Calculated properties

transition-state theory on optB88-vdW//r2SCAN+rVV10 (no better than guessing on published processes) run on Si0.5Ge0.5(100)-(2×1), with one H on each dimer atom versus methylated amorphous SiO2 (a model of SiOCH), with 2.8 Si-CH3 and 1.4 OH per nm², initial uptake of tricarbonyl(2,3-dimethylbutadiene)ruthenium with no inhibitor, precursor partial pressure 10 Pa (remark: r2SCAN+rVV10 missed its lab check on sticking probabilities; first steps on ideal surfaces, not a film's selectivity; one patch of a glass that a learned potential made; the limits are for a further step that takes 1 s or no time; the slab may have a lower form; this approach missed its lab check on selectivity; uptake on H-terminated SiGe may be too low; uptake on SiOCH may be too low) finished: lower bound on log10 of the ratio of the uptake rate on H-terminated SiGe to that on SiOCH at 250 °C = -2.8, lower bound on log10 of the ratio of the uptake rate on H-terminated SiGe to that on SiOCH at 350 °C = -2.0, log10 relative uptake rate on H-terminated SiGe vs. SiOCH at 250 °C (upper limit) = -1.0, log10 relative uptake rate on H-terminated SiGe vs. SiOCH at 350 °C (upper limit) = 0.5